{"formula": "Zr3NiIrPdAl3", "sg": "P-6", "xc": "vdW-DF", "remark": "doubtful: it includes the strain energy of another functional's geometry", "ΔH_mix relative to Zr3Ir2PdAl3 (P-62m) and Zr3Ni2PdAl3 (P-62m) [meV atom⁻¹]": -5.460}